DFT results

formula & case & functional & remark & ⟨ICOHP⟩ of the Cl–Cu bonds of an fcc-site Cl adatom bonded to 3 Cu [eV] & average ICOBI(Cl–Cu) (added Cl at fcc site, bound to 3 Cu) \\
\hline
copper (111) surface, bare before adsorption, with 4.6 × 10¹⁴ Cl atoms/cm² adsorbed & lateral cell area of 0.66 nm² & r2SCAN+rVV10 & from a provisional projection & -1.23 & 0.17 \\